Computed values

Mg2Cd5Sb2Te4 in C2/c by r2SCAN+rVV10 -> modulus of rigidity (G) 14 GPa, Young's modulus 38 GPa
CsScTe2 in P63/mmc by HSE06 hybrid DFT -> calculated min. direct gap 2.19 eV, calculated E_g (with SOC) 1.27 eV
Li3Cr2(AsO4)3 in Ia-3d by r2SCAN+U -> magnetic moment per atom 0.0 μB per atom
trigonal CsTh₂P₃ in P-3m1 by HSE06 with spin-orbit coupling -> offset of the lowest direct bandgap above the fundamental bandgap (HSE06 hybrid functional with spin–orbit interaction) 0.00 eV, decrease in the HSE06 bandgap on including SOC 0.03 eV
PbWTe3 in P-1 by r2SCAN+rVV10 -> volume 29 Å³/atom
rhombohedral Fe₂Co₃NiCuTe in R-3m by r2SCAN meta-GGA (remark: the magnetic order is undecided) -> magnetic moment per atom 1.4 μB per atom
trigonal PdGeTeO₆ in P312 by r2SCAN meta-GGA -> volume 11 Å³/atom
Sr2TiVO6 in I4/mmm by HSE06 hybrid DFT -> calculated min. direct gap 1.89 eV, calculated density 5.30 g/cm^3, formation energy ΔE_cp relative to the most competing phases 16 meV/atom
tetragonal YMnGe in P4/nmm by r2SCAN meta-GGA -> bulk modulus B_0 84 GPa
cubic MgIr₈Ga₇ (1 0 0) in Pm-3m by r2SCAN meta-GGA -> specific surface energy 1.9 J/m²
Ti4Ta2Sn3C4 in P-6m2 by r2SCAN meta-GGA -> modulus of rigidity (G) 102 GPa, Young's modulus 252 GPa
fluorite-type AuIn₂ by DFT (PBEsol) -> calculated density 10.13 g/cm^3, formation energy ΔE_cp relative to the most competing phases -53 meV/atom, DOS at E_F 0.34 per eV per atom [measured: density 10.3 g/cm³]